Calculated properties

LDA gives 6.25 cat.% Y + 6.25 cat.% Gd co-doped tetragonal Hf<sub>0.5</sub>Zr<sub>0.5</sub>O<sub>2</sub> (P42/nmc) with compensating O vacancies on 3.12% of O sites (zero stress, one Hf<sub>14</sub>Zr<sub>14</sub>Y<sub>2</sub>Gd<sub>2</sub>O<sub>62</sub> special quasirandom structure (SQS)) (remark: not checked against measurements; the tetragonal cell is distorted, and is tetragonal only on average; nearer to cubic than to tetragonal) a pseudocubic short-axis length of 5.069 angstrom, a b<sub>pc</sub> (a<sub>pc</sub> ≤ b<sub>pc</sub> ≤ c<sub>pc</sub>) of 5.077 angstrom and a pseudocubic long-axis length of 5.078 angstrom.

ωB97M-V//ωB97X-D3(BJ) predicts that gaseous PHMe⁺ (cation of: hydrido(methyl)phosphorus) has a spin multiplicity of the lowest electronic state of 1.

PBEsol predicts that polar orthorhombic (Pca21) HfO2 ((011) film at -1% biaxial strain, lowest unconstrained path found for polarization reversal in 32 formula units) (remark: not checked against measurements) has a polarization switching barrier of 33.6 meV per formula unit.

r²SCAN with semicore states gives the 8 Ga atoms in amorphous In-Ga-Zn oxide (In:Ga:Zn = 5:1:3) (defect-free, quenched sample 3) (remark: such values missed their lab check; a learned potential made the glass) a mean absolute ⁷¹Ga quadrupolar coupling constant C_Q over all sites of 15.6 MHz, a site-averaged magnitude of the ⁷¹Ga NMR quadrupolar coupling C_Q (4 sites with 4 O in the first coordination shell) of 13.2 MHz and a site-averaged magnitude of the ⁷¹Ga NMR quadrupolar coupling C_Q (4 sites with 5 O in the first coordination shell) of 17.9 MHz.

r²SCAN on HSE06 geometries predicts that N on Al's site in wurtzite AlN in P63mc (charge -1, spin 1/2, about Cs symmetry, nucleus: Al with 4 N at 1.87 to 2.06 Å, 3.12 Å from the atom with the most spin, mean of 2 alike) has a ²⁷Al quadrupolar coupling constant of 7.68 MHz and an atomic spin population (Voronoi partitioning) of 0.014 electrons.

LAK + Boltzmann transport with a constant mean free path predicts that CaPdIn<sub>4</sub> in Cmcm, #63 (structure optimized with r2SCAN, axes chosen so that b > c > a) (remark: not checked against measurements) has a Δρ<sub>⊥</sub>/ρ<sub>0</sub> (orbital, averaged over three axes, Bλ = 100 T·nm) of 3.2 %, a Δρ<sub>⊥</sub>/ρ<sub>0</sub> (orbital, averaged over three axes, Bλ = 1000 T·nm) of 69 %, an orbital LMR at B × MFP = 100 T nm (mean of three axes) of 1.3 % and an orbital LMR at B × MFP = 1000 T nm (mean of three axes) of 18 %.

optB88-vdW//rev-vdW-DF2 gives the reaction Ti(NH)Cl* → TiCl* + NH* on N/Ti-terminated TiN(100) (remark: the same calculation in rev-vdW-DF2 missed its lab check; the saddle has no imaginary mode on a rigid slab) an intrinsic activation energy of the surface step, from the adsorbed reactant of 2.58 eV.

rev-vdW-DF2 predicts that MoCl<sub>5</sub> adsorbed on Mo(110)-(2×1)-O with 0.5 ML O in threefold hollows (molecular adsorption, coverage 0.89 nm⁻²) (remark: not checked against measurements; partly dissociated, with a bond stretched by over 18%; at best metastable, as a reacted form is lower in r2SCAN+rVV10) has an adsorption energy E<sub>ads</sub> (negative = exothermic) of -1.96 eV.

ωB97M-V without VV10//ωB97X-D3(BJ) predicts that gaseous Ge(SH)4 (name: tetrakis(sulfanyl)germane) (remark: not checked against measurements) has a mean static electronic polarizability ⟨α⟩ of 17.6 Å3.

HISS + transition-state theory with a kT/h prefactor predicts that a near-interface C dangling bond with three Si back-bonds at SiO<sub>2</sub> on both polar faces of 4H-SiC, in model 4 (0.8 Å into the 4H-SiC from interface 2, the C face, (000-1), of 4H-SiC against SiO2, total charge 0, reaction: C• + H2 → C-H + H) (remark: one path at one site in one model; the same calculation in HSE06 missed its lab check) has a log10 of the ZPE-corrected forward rate constant in s⁻¹ at 125 °C of 5.9, a log10 of the ZPE-corrected forward rate constant in s⁻¹ at 400 °C of 9.0, a log10 k_−1 (k_−1 in s⁻¹, reverse step, ZPE-corrected) at 125 °C of 4.9 and a log10 k_−1 (k_−1 in s⁻¹, reverse step, ZPE-corrected) at 400 °C of 8.4.

transition-state theory on HSE06-D3(BJ)//r²SCAN+rVV10 with a ωB97M-V cluster correction predicts that the etch step (*CH2)SiF2(CH3) + HCl(g) → *CH3 + SiClF2(CH3)(g) (HCl breaking the last Si-C back bond) on hydroxylated (101) face of α-cristobalite (SiO<sub>2</sub>) bearing 4.9 Q³ silanols per nm² (simulation box with 1.63 nm² in-plane area) (remark: r2SCAN+rVV10 missed its lab check on barriers) has a decadic logarithm of the barrier-crossing frequency per vacant site in s⁻¹ from the gas at 1 Torr and 25 °C of -23.6, a decadic logarithm of the barrier-crossing frequency per vacant site in s⁻¹ from the gas at 1 Torr and 250 °C of -12.4, a decadic logarithm of the barrier-crossing frequency per vacant site in s⁻¹ from the gas at 1 Torr and 600 °C of -6.4, a log₁₀ of the surface reaction rate constant k (s⁻¹) from the adsorbed state at 25 °C of -20.7, a log₁₀ of the surface reaction rate constant k (s⁻¹) from the adsorbed state at 250 °C of -6.6 and a log₁₀ of the surface reaction rate constant k (s⁻¹) from the adsorbed state at 600 °C of 0.9.

r2SCAN predicts that a Zn atom (bonded to 4 O; 2.90 Å from the defect) at interstitial H (charge -1; as H on metal; nearest metals Zn at 1.6 Å, Zn at 1.9 Å, Zn at 2.4 Å, Zn at 2.4 Å and Zn at 2.9 Å) in amorphous InZnO_x (In/Zn = 1/5) (remark: such values missed their lab check; a learned potential made the glass; usually not the lowest form at this charge) has a ⁶⁷Zn quadrupole coupling C_Q (eQV_zz/h) of -17.1 MHz and an asymmetry η<sub>Q</sub> of the quadrupole coupling tensor of 0.82.

rev-vdW-DF2 predicts that the surface reaction Ni(acac)2(ads) + O(ads) → Ni(CH<sub>3</sub>C(O)CHC(CH<sub>2</sub>)O)(acac)(ads) + OH(ads) on Ni(111) (acac: acetylacetonate) (remark: this method missed its lab check; the barrier may be too low, as DFT didn't follow the whole path) has an activation barrier with respect to the separately adsorbed reactants of 0.85 eV.

B3LYP-D4/C-PCM with no outer waters predicts that the [VF<sub>5</sub>(H<sub>2</sub>O)]²⁻ anion in water (geometry: octahedral, multiplicity: 3) has an O-H bond distance (most positive H) of 0.971 angstrom, a zero-point energy of 86.2 kJ/mol and a number of atoms coordinated to V of 6.

PBE0-D3(BJ)//ωB97X-D3(BJ) predicts that the gas-phase dissociative electron attachment e⁻ + GeH3(NiPr2) → GeH2(NiPr2) + H⁻ (remark: not checked against measurements) has a thermochemical reaction threshold ΔE(0 K) of 2.58 eV.

r2SCAN predicts that the interface of hexagonal close-packed ruthenium (0001) with face-centered cubic iridium (111) (listed from the bottom up, strained by up to 0.3%, each crystal's close-packed rows turned from the last one's by 22°) (remark: this method missed its lab check; an idealized interface) has an interfacial work of adhesion, Ir overlayer on Ru of 4.74 J/m².